Calculated properties

[HSE06 ΔSCF on r2SCAN+rVV10 geometries] hydroxylated monoclinic HfO2(-111), with 2.3 terminal OH, 2.3 bridging OH and 2.3 H2O per nm², surface Hf atom (bonded to 6 O, and to Cl of the adsorbate; 2.4 Å below the adsorbate-free surface's top heavy atom) beside reacted HCl (split into Cl (on Hf) and H (on O)), coverage 0.76 per nm² (remark: its lab check passed, but had no case like this; its calibration, in a metal, may not carry over; other products may be lower; less sure for a transition metal in a compound): core-level Hf 4f7/2 binding energy (from the vacuum level of the adsorbate-free surface, calibrated to one measured line) = 21.07 eV